Crystal & Space group & Case & Theory & Remark & Result \\
\hline
the reaction NH3* + Cl* → NH2* + HCl* on Ru(0001) & - & - & r2SCAN+rVV10//rev-vdW-DF2 & not checked against measurements & reaction energy (each species adsorbed separately) 1.95 eV \\
antipolar orthorhombic (Pbca) Hf0.5Zr0.5O2 with Ga on 12.5% of the cation sites and Ta on 12.5% of the cation sites & - & stress-free, one quasi-random Hf12Zr12Ga4Ta4O64 cell & HSE06 on r2SCAN+rVV10 geometries & not checked against measurements & calculated band gap (counting any defect levels) 5.14 eV \\
gaseous triethoxoantimony (Sb(OEt)3) & - & Sb atom (bonded to 3 O), free molecule & PBEsol ΔSCF on r2SCAN+rVV10 geometries & its lab check passed, but lacked some of these elements & core-level Sb 3d5/2 binding-energy shift (relative to Sb bonded to 3 H in gaseous SbH3) 0.28 eV \\
amorphous indium-zinc oxide (1:3 In:Zn) & - & Zn atom (bonded to 4 O; 3.48 Å from the defect) at an O vacancy holding one H (charge -1; as H on metal; the missing O was bonded to 1 In and 3 Zn; nearest metals In at 1.4 Å, Zn at 1.8 Å, Zn at 2.1 Å, Zn at 2.7 Å and Zn at 3.3 Å) & LAK on r2SCAN geometries & such values missed their lab check; a learned potential made the glass; it may ionize in a larger cell; metals trap two of the electrons, and in HSE06 such forms are almost never as stable as charge +1; the sign means little, as η is near 1 & quadrupole coupling C_Q of ⁶⁷Zn -28.0 MHz \\
isolated Ru adatom on Mo(110) with 25% Pb in the top layer & - & - & transition-state theory on r2SCAN+rVV10 & not checked against measurements; the adatom is metastable, as it's lower once it enters or rearranges the surface; the added element's arrangement is assumed & rate per path of hopping in the easiest direction (25 °C) 7.4e-11 s⁻¹; rate per path of hopping in the easiest direction (100 °C) 2.2e-06 s⁻¹; rate per path of hopping in the easiest direction (250 °C) 0.26 s⁻¹; rate per path of hopping in the easiest direction (400 °C) 170 s⁻¹ \\
AlN (aluminum nitride) & P6_3mc & N knock-on, B4 (wurtzite) structure, knock-on atom with 4 bonds to Al, 192-atom box at 0 K, knock-on direction [-0.79 -0.21 1 -0.34], 40° from aiming at a first neighbour, Al atom at forward distance 1.5 Å and lateral offset 1.2 Å, one simulation with 29.7 eV initial kinetic energy & r2SCAN molecular dynamics & - & number of vacant Al sites left 0.00; number of vacant N sites left 1; number of atoms left out of place (interstitial, shifted or on another element's site) 2; number of atoms that took a like atom's site 1; final distance of the struck atom from its site 2.8 Å \\
amorphous Ta2O5 with 4.7 OH per nm² & - & reaction O-H* + Ru(tmm)(CO)3 → O-Ru(CO)3(tmm·H)* (Ru(tmm)(CO)3 = tricarbonyl(trimethylenemethane)ruthenium) at a full inhibitor layer of trimethoxy(propyl)silane (bound by Si(nPr)(OMe)3 + H* → SiC5H13O2* + CH4O; 1.6 per nm²), 1.27 nm² cell, gas at 10 Pa & transition-state theory on r2SCAN+rVV10 & not checked against measurements; a higher saddle may lie on the way; an unconfirmed saddle; one patch of a glass that a learned potential made; the product can fall back, so it assumes a further step that takes 1 s; the slab has a lower form; with estimated vibrations & log10 of the net rate per site in s⁻¹, ignoring competing reactions (150 °C) -9.9; log10 of the net rate per site in s⁻¹, ignoring competing reactions (250 °C) -8.9; log10 of the net rate per site in s⁻¹, ignoring competing reactions (350 °C) -9.7 \\
clean copper (111) surface & - & MoO2Br2 adsorbed, supercell area of 0.88 nm² & r2SCAN+rVV10 & - & change in the cell's dipole moment on adsorption (positive if its positive end points outward) -0.20 e Å; change in work function on adsorption 0.42 eV; zero-point correction to the adsorption energy -0.01 eV; harmonic entropy of adsorption (250 °C, 1 bar) -178 J/(mol K) \\
Cl-doped β-Ga2O3 (C2/m, 5.56% of O sites substituted, 3.2×10²¹ cm⁻³) & - & periodic array of neutral dopants, site beside 3 Ga (1 of them tetrahedral), at the undoped r2SCAN lattice, no spin-orbit coupling & LAK on r2SCAN geometries & not checked against measurements & number of free electrons per dopant 1 \\
splitting of chemisorbed CH2CHCHC into adsorbed CHCHCHC and a hydrogen adatom on Al-terminated Al3Ti(110) & - & - & RPBE//rev-vdW-DF2 & - & activation barrier from the adsorbed reactant 1.32 eV \\
methylated amorphous SiO2 (a model of SiOCH), with 2.8 Si-CH3 and 1.4 OH per nm², carrying the product of Ru(chd)(CO)3 → Ru(chd)(CO)2* + CO & - & H2 adsorbed, 1.45 nm² cell & transition-state theory on rev-vdW-DF2//r2SCAN+rVV10 & not checked against measurements; one patch of a glass that a learned potential made; the slab may have a lower form & log10 of the rate constant of molecular desorption in s⁻¹ (150 °C) 12.2; log10 of the rate constant of molecular desorption in s⁻¹ (250 °C) 12.2; log10 of the rate constant of molecular desorption in s⁻¹ (350 °C) 12.2; log10 of the rate constant of molecular desorption in s⁻¹ (450 °C) 12.2 \\
the gas-phase dissociative electron attachment e⁻ + HfCp(NMe2)2 → Hf(NMe2)2 + Cp⁻ & - & - & ωB97M-V//ωB97X-D3(BJ) & not checked against measurements & thermochemical threshold energy at 0 K 2.38 eV \\